DFT results

- monoclinic MgP2TiS6 (No. 5), 2D sheet, 1-layer slab: r2SCAN meta-GGA (remark: not the ground state) electron affinity χ 4.25 eV
- TiPtSe2Te2 (Cm), sheet, 3 layers: DFT-LDA energy of cleavage 0.37 J/m^2
- monoclinic tantalum niobium oxide TaNbO5 (No. 10), H replacing O (H_O) (site 2 of 6), substitution level 1/20: r2SCAN meta-GGA (remark: doubtful: it includes the strain energy of another functional's geometry) ΔE_sub 4.70 eV
- Sb6SSe2Te6 (Cm): SevenNet-l3i5+D3(BJ) (machine-learned potential) bulk modulus B_0 46 GPa
- orthorhombic Ag2GeS3 (No. 36), (100) surface plane, d_slab = 11.7 Å: PBEsol+D3(BJ) (remark: doubtful: it includes the strain energy of another functional's geometry) E_surf 0.45 J/m^2
- rhombohedral CoNiGeSi3 (No. 160), (11-20) surface plane, d_slab = 7.7 Å: DFT (PBEsol) D(E) averaged from about 0.2 eV below to about 0.2 eV above E_F 0.440 states/eV per atom
- rhombohedral GaBNSb (No. 160), (11-20) surface plane, d_slab = 5.2 Å: DFT-LDA D(E) averaged from about 0.2 eV below to about 0.2 eV above E_F 0.234 states/eV per atom
- rhombohedral BiFeO3 (R3c), neutral Fe vacancy, 40-atom cell: optB88-vdW theoretical largest gap near E_F 0.350 eV, theoretical highest occupied to lowest unoccupied eigenvalue gap 0.350 eV
- tetragonal Ge3C (No. 115), neutral C-on-Ge antisite (C_Ge) (next to 4 Ge), 32-atom supercell: RPBE D(E) averaged from about 0.4 eV below to about 0.4 eV above E_F 0.124 states/eV per atom
- trigonal ordered W0.5Mo0.5N (No. 156), neutral W vacancy (V_W) (site 1 of 2), pure-element reservoirs, 32-atom supercell: DFT (PBE) E_form 0.08 eV
- monoclinic SnGeSb2Te5 (No. 8), (010) surface plane, d_slab = 6.2 Å: PET-OMat-S (machine-learned potential) E_surf 0.06 J/m^2
- TiVO4 (Cmmm), neutral O interstitial, 24-atom cell: DFT-LDA D(E) averaged from about 0.4 eV below to about 0.4 eV above E_F 0.253 states/eV per atom, spin polarization near E_F 54.38 %, total spin moment per cell 2 μB, largest atomic spin magnetic moment 0.486 μB